Simulation summary

compound & space group & system & theory & result \\
\hline
Sb4O5I2 & P2_1/c, no. 14 & - & r2SCAN+rVV10 & shear modulus 19 GPa; Young's modulus 48 GPa \\
Cd4MnTe5 & I-4, no. 82 & - & r2SCAN, from the elastic constants & longitudinal sound speed of a polycrystal 3.27 km/s; shear sound speed of a polycrystal 1.58 km/s; Debye temperature from the elastic constants 161 K \\
AuCu3-type YPt3(221) surface & - & - & r2SCAN meta-GGA & surface energy 1.87 J/m2 \\
ZnNiGe2O6 & C2/c, no. 15 & temperature: 300, mass of: Zn, mass: 24.3 & Boltzmann equation in the hybrid HSE06, with Zn's mass set to 24.3 & mean width of the phonons, as a share of their frequency, at 300 K by the Boltzmann equation in HSE06, with one element's mass changed 1.77 %; share of the lattice thermal conductivity that is tunnelling between modes at 300 K by the Boltzmann equation in HSE06, with one element's mass changed 6.39 %; share of the heat-carrying phonons' scattering that is by four-phonon collisions at 300 K by the Boltzmann equation in HSE06, with one element's mass changed 9.6 %; free path beyond which half of the heat is carried at 300 K by the Boltzmann equation in HSE06, with one element's mass changed 42.5 nm \\
AuCu3-type PuAl3 & - & - & r2SCAN meta-GGA & largest atomic moment 4.93 μB; magnetisation 0.00 T; size of the spin polarisation at Fermi level 0.00 %; lead of parallel spins over the best other order -177 meV per magnetic atom \\
Y2AgS & P2_1/m, no. 11 & no spin & r2SCAN meta-GGA & formation energy -1.21 eV/atom \\
YNb2Al4 & I4/mmm, no. 139 & - & G0W0@r2SCAN & lifetime of electrons at 2 eV by G0W0 7.1 fs; inelastic mean free path of electrons at 2 eV by G0W0 4.0 nm; inelastic mean free path of electrons at 5 eV by G0W0 0.9 nm; lifetime of holes at 2 eV by G0W0 4.0 fs; inelastic mean free path of holes at 2 eV by G0W0 1.2 nm \\
rhombohedral Ir3Te8 & - & - & r2SCAN+rVV10 & magnetic moment 0.00 μB/atom \\
AgIn2AsS2 & I-4m2, no. 119 & - & r2SCAN+rVV10 & density 5.17 g/cm³; energy above competing phases 54 meV/atom; cohesive energy 3.41 eV/atom \\
BaTe3 & P-42_1m, no. 113 & - & r2SCANh & formation energy -1.10 eV/atom \\
Sr5CaO6 & C2/m, no. 12 & - & r2SCAN meta-GGA & bulk modulus 96 GPa \\
Lu2Se & P6_3/mmc, no. 194 & - & Meep, on r2SCAN & wire-grid extinction ratio at 365 nm 14.1 dB; wire-grid transmittance at 365 nm 70 % \\